| crystal | case | method | cell volume divided by the number of cation sites [Å^3] | c/a |
|---|---|---|---|---|
| planar-constrained hexagonal h-Al<sub>0.67</sub>Sc<sub>0.33</sub>N with 4.17% of the cations replaced by Lu | relaxed lattice parameters and positions (zero stress), one Al<sub>30</sub>Sc<sub>16</sub>Lu<sub>2</sub>N<sub>48</sub> SQS, no configurational averaging | r2SCAN+rVV10 | 22.28 | 1.252 |